Simulation summary

substrate-free ZrO₂ film with a thickness of 6 cation layers, cut parallel to the (001) plane of the polar Pca21 crystal, polar axis along c, 1×2 supercell (53 Å²) with 2 OH⁻ adsorbed on the positive surface and 2 H⁺ on the negative, 1 Ce substituting for Zr in the positive surface's outermost cation layer by one-shot HSE06 on r2SCAN+rVV10 orbitals and geometries (remark: not checked against measurements) → dopant solution energy per Ce atom, fluorite CeO₂ consumed and monoclinic ZrO₂ released -0.190 eV per Ce